First-principles data

r²SCAN+rVV10 run on six-coordinated surface site of ScF₃(100), top Sc atom (originally bonded to 6 F) carrying 3 Br (the surface has 3 F fewer), 1.62 nm² supercell (remark: a state may be metastable) finished: Bader charge on Sc = 2.13 e, net Bader charge of all ligands = -2.03 e, distance the Sc atom is displaced outwards = -0.20 Å, d_min(Sc–surface) = 1.99 Å, number of unbroken bonds between the Sc atom and the surface = 3